Computed values

bond scission in CH3CH2CH2C* yielding CH3CH2CHC* + H* on Si-terminated TiSi(210) (axes chosen so that b < c < a) by rev-vdW-DF2 (remark: this method missed its lab check) => activation energy from the adsorbed reactant 0.59 eV
freestanding (010)-oriented ZrO2 thin film 8 cation layers thick, cut from the ferroelectric orthorhombic Pca2_1 phase, bare slab, polar direction along c by one-shot HSE06 on r2SCAN+rVV10 orbitals and geometries (remark: not checked against measurements) => surface energy per unit area (mean of both faces) 1.75 J m⁻², ΔE_tot w.r.t. the bulk P21/c phase 428.3 meV per cation, ΔE_bulk of the parent phase relative to the m-phase (P21/c) 62.4 meV per cation
acetylacetone (enol) adsorbed on α-quartz SiO2(0001) with 9.7 geminal silanols per nm², coverage 0.70 per nm², intact by RPA@PBEsol//r2SCAN+rVV10 (remark: the same calculation in CCSD(T)-corrected RPA+rSE missed its lab check) => adsorption energy (negative if bound) -0.47 eV
gaseous In(thd)3, thd: 2,2,6,6-tetramethyl-3,5-heptanedionato by PBE0-D3(BJ) => molecular dipole moment 1.95 D, highest occupied molecular orbital eigenvalue, ε_HOMO -6.59 eV, calculated E_gap (HOMO-LUMO) 5.44 eV, E_ZPVE 2224.1 kJ mol⁻¹, S°(298 K) 1112 J/(mol K), harmonic wavenumber of the strongest infrared band 1570 cm^-1